Simulation summary

| formula | case | method | remark | ⁹¹Zr anisotropic hyperfine coupling constant b (A∥ = a + 2b) [MHz] |
|---|---|---|---|---|
| baddeleyite (zirconium dioxide) | complex of substitutional fluorine on the oxygen site and an oxygen monovacancy, charge 0, spin 1/2, on the O site with 4 Zr at a mean 2.21 Å and the O site with 3 Zr at a mean 2.09 Å, about C1 symmetry, nucleus: Zr with 6 O at 2.06 to 2.26 Å, 3.34 Å from the atom with the most spin | HSE06 | hardly checked against measurements for such a metal; the orbital term is left out, and may be large; the isotropic part lacks core polarization | -4.58 |